Calculated properties

Crystal; Space group; System; Functional; Remark; Result
HfNbO4(100) surface; Pmmn, No. 59; 5.4 Å slab; r2SCAN+SOC; doubtful: it includes the strain energy of another functional's geometry; surface formation energy 1.47 J/m²
ordered Ge0.75Si0.25; R3m, No. 160; -; PBE; -; "theoretical widest band gap in the vicinity of the Fermi level 0.348 eV; theoretical highest occupied to lowest unoccupied eigenvalue gap 0.348 eV"
In9Al2GaSe12; P31m, No. 157; -; B3LYP; -; theoretical bandgap 1.72 eV
LiH2OBr; Cmcm; -; B3LYP; -; "theoretical widest band gap in the vicinity of the Fermi level 6.259 eV; theoretical highest occupied to lowest unoccupied eigenvalue gap 6.259 eV"